compound, case, functional, remark, segregation energy from the same sort of site in bulk CuAl2 (negative if bound) (most stable site) [eV]
Mn substituting for Cu at the (112)[1-10] symmetric tilt grain boundary in θ-CuAl2, 1.21 at/nm² of solute, DFT-PBEsol, not checked against measurements; may include another fault beside the boundary; a lower structure may exist, -0.62